compound, case, method, remark, result
amorphous InGaZnO4 of low density (4.75 g/cm³), "O atom (bonded to 1 In, 1 Ga and 2 Zn; 3.08 Å from the defect) at an O vacancy holding two H (charge +2; as one H on metal and a hydroxyl; the missing O was bonded to 1 Ga and 2 Zn; nearest metals Ga at 1.8 Å, Zn at 2.5 Å, Zn at 2.8 Å, In at 3.1 Å and Ga at 3.7 Å)", HSE06 on r2SCAN geometries, such values missed their lab check; a learned potential made the glass, quadrupole coupling C_Q of ¹⁷O 1.81 MHz
amorphous In-Ga-Zn-O (In:Ga:Zn = 1:3:6), "O atom (bonded to 1 In, 1 Ga and 2 Zn; 2.99 Å from the defect) at an O vacancy holding two H (charge +2; as one H on metal and a hydroxyl; the missing O was bonded to 1 In, 1 Ga and 2 Zn; nearest metals Ga at 1.9 Å, Zn at 2.0 Å, Zn at 2.2 Å, In at 3.1 Å and Ga at 3.5 Å)", LAK on r2SCAN geometries, such values missed their lab check; a learned potential made the glass, quadrupole coupling C_Q of ¹⁷O -2.11 MHz
non-crystalline In2O3, "O atom (bonded to 4 In; 3.09 Å from the defect) at an O vacancy holding one H (charge -1; as H on metal; the missing O was bonded to 3 In; nearest metals In at 1.8 Å, In at 1.9 Å, In at 2.2 Å, In at 3.5 Å and In at 3.5 Å)", HSE06 on r2SCAN geometries, "such values missed their lab check; a learned potential made the glass; it may ionize in a larger cell; metals trap two of the electrons, and in HSE06 such forms are almost never as stable as charge +1", quadrupole coupling C_Q of ¹⁷O -2.17 MHz
amorphous In-Ga-Zn-O (In:Ga:Zn = 1:3:2), "O atom (bonded to 3 Ga; 2.56 Å from the defect) at interstitial H (charge -1; as H on metal; nearest metals Ga at 1.5 Å, Zn at 2.6 Å, Ga at 3.0 Å, Ga at 3.0 Å and Ga at 3.1 Å)", LAK on r2SCAN geometries, such values missed their lab check; a learned potential made the glass; usually not the lowest form at this charge, quadrupole coupling C_Q of ¹⁷O 4.61 MHz
non-crystalline In-Ga oxide of metal composition In:Ga = 1:2, "O atom (bonded to 3 Ga; 2.51 Å from the defect) at interstitial H (charge +1; as a hydroxyl; nearest metals Ga at 2.4 Å, In at 2.5 Å, Ga at 2.6 Å, In at 2.7 Å and Ga at 2.8 Å)", r2SCAN, such values missed their lab check; a learned potential made the glass, quadrupole coupling C_Q of ¹⁷O 6.49 MHz; field-gradient asymmetry η 0.62
non-crystalline In-Zn oxide of metal composition In:Zn = 1:1, "O atom (bonded to 1 In and 3 Zn; 2.95 Å from the defect) at interstitial H (charge -1; as a hydroxyl; nearest metals In at 2.3 Å, In at 2.7 Å, Zn at 2.8 Å, In at 2.8 Å and Zn at 3.0 Å)", HSE06 on r2SCAN geometries, "such values missed their lab check; a learned potential made the glass; it may ionize in a larger cell; metals trap two of the electrons, and in HSE06 such forms are almost never as stable as charge +1; includes a lasting rearrangement of the glass", quadrupole coupling C_Q of ¹⁷O 1.46 MHz
amorphous In-Ga-Zn-O (In:Ga:Zn = 3:1:2), "O atom (bonded to 2 In, 1 Ga and 1 Zn; 3.84 Å from the defect) at an O vacancy (charge +2; the missing O was bonded to 3 In and 1 Ga; nearest metals Ga at 2.2 Å, In at 2.3 Å, In at 2.4 Å, In at 2.5 Å and Zn at 3.2 Å)", HSE06 on r2SCAN geometries, such values missed their lab check; a learned potential made the glass, quadrupole coupling C_Q of ¹⁷O -2.19 MHz
amorphous In-Ga-Zn oxide (In:Ga:Zn = 2:1:1), "O atom (bonded to 3 In and 1 Ga; 2.86 Å from the defect) at an O vacancy (charge 0; the missing O was bonded to 1 In, 1 Ga and 1 Zn; nearest metals Ga at 1.5 Å, In at 1.9 Å, Zn at 2.5 Å, Ga at 3.4 Å and Zn at 3.5 Å)", HSE06 on r2SCAN geometries, such values missed their lab check; a learned potential made the glass, quadrupole coupling C_Q of ¹⁷O 2.07 MHz
amorphous In-Ga-Zn-O (In:Ga:Zn = 3:1:1), "O atom (bonded to 1 In, 1 Ga and 2 Zn; 2.57 Å from the defect) at an O vacancy holding one H (charge -1; as H on metal; the missing O was bonded to 2 In and 1 Zn; nearest metals In at 1.6 Å, In at 2.1 Å, In at 2.2 Å, Zn at 2.6 Å and Zn at 3.1 Å)", r2SCAN, "such values missed their lab check; a learned potential made the glass; it may ionize in a larger cell; metals trap two of the electrons, and in HSE06 such forms are almost never as stable as charge +1", quadrupole coupling C_Q of ¹⁷O -3.39 MHz; field-gradient asymmetry η 0.59
amorphous In-Ga-Zn oxide (In:Ga:Zn = 4:1:1), "O atom (bonded to 4 In; 3.39 Å from the defect) at interstitial H (charge -1; as H on metal; nearest metals In at 1.9 Å, In at 2.0 Å, Ga at 2.8 Å, In at 3.0 Å and In at 3.1 Å)", LAK on r2SCAN geometries, such values missed their lab check; a learned potential made the glass; usually not the lowest form at this charge, quadrupole coupling C_Q of ¹⁷O 1.88 MHz
amorphous In-Ga-Zn oxide (In:Ga:Zn = 1:2:1), "O atom (bonded to 3 In and 1 Ga; 2.96 Å from the defect) at interstitial H (charge -1; as H on metal; nearest metals In at 1.8 Å, Ga at 2.2 Å, Ga at 2.7 Å, Zn at 3.1 Å and In at 3.1 Å)", r2SCAN, "such values missed their lab check; a learned potential made the glass; usually not the lowest form at this charge; the sign means little, as η is near 1", quadrupole coupling C_Q of ¹⁷O -3.09 MHz; field-gradient asymmetry η 0.96